Calculated properties

Hg2InSe3I [P21, no. 4] | r2SCAN+rVV10 | highest hole effective mass in any crystal direction: 1.34 m_0 | splitting between the top two valence bands at the VBM: 0.03 eV | minimum energy separation to the next conduction band for states near the CBM: 1.65 eV | minimum splitting between the top two valence bands near the VBM: 0.00 eV | energy separation between the CBM and the opposite-spin conduction band edge: 0.00 eV | splitting between the spin-up and spin-down valence band maxima: 0.00 eV
In3ICl2 [C2/m, no. 12] | r2SCAN+rVV10 | highest hole effective mass in any crystal direction: 1.89 m_0 | splitting between the top two valence bands at the VBM: 1.33 eV | minimum energy separation to the next conduction band for states near the CBM: 0.33 eV | minimum splitting between the top two valence bands near the VBM: 0.45 eV | average effective mass of the heavier carrier: 0.40 m_0
FeOsP8 [C2, no. 5] | r2SCAN | highest hole effective mass in any crystal direction: 1.066 m_0 | splitting between the top two valence bands at the VBM: 1.14 eV | complexity factor Nv*K* for electrons: 3.8
HgBr2 [Cmc21] | r2SCAN | highest hole effective mass in any crystal direction: 3.26 m_0 | splitting between the top two valence bands at the VBM: 0.35 eV | minimum energy separation to the next conduction band for states near the CBM: 0.97 eV | minimum splitting between the top two valence bands near the VBM: 0.00 eV | mean m* of the heavier charge carrier (r²SCAN): 1.87 m_0 | max(me*, mh*)/min(me*, mh*) from r2SCAN mean effective masses: 4.66